Simulation summary

With DFT (PBE), we obtain for perovskite barium stannate (uniaxial strain ∥ [001]: -1.5%, transverse dimensions constant) (remark: doubtful) a reciprocal of the direction-averaged inverse hole effective mass of 1.006 m0.